DFT results

1. WSe$_{2}$, two-dimensional crystal: DFT-PBEsol ionization potential 5.20 eV
2. ordered Sn$_{0.25}$Si$_{0.25}$Ge$_{0.5}$(11-20) surface (space group R3m), 6.2 Å film, hydrogen-capped: DFT-PBEsol ionization potential 4.68 eV